1. amorphous InGaZnO4 (cooled at 270 K/ps), O atom (bonded to 3 In and 1 Zn; 3.13 Å from the defect) at an O vacancy (charge 0; the missing O was bonded to 2 In and 1 Ga; nearest metals Ga at 1.1 Å, In at 2.0 Å, In at 3.0 Å, Zn at 3.2 Å and In at 3.6 Å): LAK on r2SCAN geometries (remark: such values missed their lab check; a learned potential made the glass; includes a lasting rearrangement of the glass) C_Q (e²qQ/h) of ¹⁷O -2.66 MHz
2. α-cristobalite SiO2(101) with 4.9 single silanols per nm², reaction O-H* + SiMe3(NHSiMe3) → O-SiMe2(NHSiMe3)* + CH4 (first ligand exchange), 1.63 nm² cell: HSE06-D3(BJ)//r2SCAN+rVV10 (remark: not checked against measurements) reactant E$_{ad}$ (negative for exothermic adsorption) -1.02 eV, net energy change from isolated reactants to isolated products -2.19 eV, reaction energy ΔE from non-interacting reactants to adsorbed products, desorption not included -2.41 eV, volatile by-product desorption energy 0.23 eV
3. bare (110) face of molybdenum, reaction HfCl4 → HfCl3* + Cl* at a full inhibitor layer of ethanol (bound by EtOH → C2H5O* + ½ H2; 5.9 per nm²), simulation cell cross-section 1.54 nm²: optB88-vdW//r2SCAN+rVV10 (remark: not checked against measurements; includes a rearrangement of the surface; the inhibitors move aside, over an unknown barrier) reaction energy before product desorption, relative to the separated reactants -1.16 eV
4. Al$_2$O$_3$(0001) (α phase, clean surface), F atom (bonded to W; one of 4 alike) of intact adsorbed WF6, θ = 0.73 nm⁻²: r2SCAN ΔSCF on r2SCAN+rVV10 geometries (remark: not checked against measurements; partly dissociated, with a bond stretched by over 18%; at best metastable, as a reacted form is lower; a bond of the surface opens; less sure, as electrons probably drifted into a level that the hole pulls down) chemical shift ΔE$_b$ of the fluorine 1s binding energy relative to fluorine bonded to tungsten in WF$_6$ vapour -2.76 eV, screening contribution to the F 1s binding energy shift with respect to F bound to W in gaseous WF$_6$ -1.19 eV
5. silicon (Si) (Fd-3m), interstitial Cr at the 90° Shockley partial, Burgers vector 1/6⟨112⟩, line along ⟨110⟩, glide plane (111), core structure: glide set, with the double-period reconstruction, one defect per 15.4 Å of line: r2SCAN (remark: this method missed its lab check) defect–dislocation interaction energy at defect charge q = +1, with attraction counted as positive 0.40 eV
6. monoclinic HfO2 (P21/c), C on O's site next to N on O's site, charge 0, spin 1/2, on the O site with 4 Hf at a mean 2.20 Å and the O site with 3 Hf at a mean 2.08 Å, about C1 symmetry, nucleus: C with 1 N at 1.46 Å and 3 Hf at 2.14 to 2.31 Å, part of the defect and with the most spin: r2SCAN on HSE06 geometries (remark: this charge is never the stable one) spin density integrated over the atom's Voronoi cell 0.593 electrons
7. CH$_3$C(O)NCH* dissociation to CH$_3$C(O)NC* + H* at the (10-15) surface of ruthenium: RPBE//rev-vdW-DF2 (remark: not checked against measurements) energy of reaction with all species adsorbed separately -0.31 eV
8. amorphous mixed oxide of indium, gallium and zinc in the atomic proportions 5:1:6, In atom (neighbours O at 2.04, 2.09, 2.09 and 2.12 Å; nearest metal Zn at 3.02 Å; 2.4 Å from the defect) at an O vacancy (charge +2; the missing O was bonded to 2 In and 2 Zn; nearest metals Zn at 2.0 Å, Zn at 2.4 Å, In at 2.4 Å, In at 2.7 Å and Zn at 3.0 Å): LAK ΔSCF on r2SCAN geometries (remark: not checked against measurements; a learned potential made the glass; without the cell's charged background, about 0.2 eV higher per unit of positive charge) In 3d core-level binding energy shift relative to the In average in the defect-free film 0.49 eV